Simulation summary

According to r²SCAN, a complex of a germanium dopant on an aluminum site and a germanium dopant on an aluminum site in aluminium nitride (charge 0) (remark: such values missed their lab check, which had only other elements) has an initial-state ΔBE(Al 2p) vs. defect-free crystal (single atom at r = 2.7 Å from defect center) of 0.20 eV, an initial-state ΔBE(Al 2p) vs. defect-free crystal (single atom at r = 3.4 Å from defect center) of 0.27 eV, an initial-state ΔBE(Al 2p) vs. defect-free crystal (single atom at r = 3.5 Å from defect center) of 0.06 eV, an initial-state ΔBE(Al 2p) vs. defect-free crystal (single atom at r = 3.6 Å from defect center) of -0.04 eV, an initial-state ΔEB(Al 2p) w.r.t. perfect crystal (avg. of 2 atoms at r = 4.1 Å from defect center, lower-valued of 2 site types at this r) of 0.03 eV and an initial-state Al 2p core-level binding energy shift relative to the pristine crystal for an atom 4.1 Å from the defect center (higher value of 2 inequivalent site types at that distance) of 0.27 eV.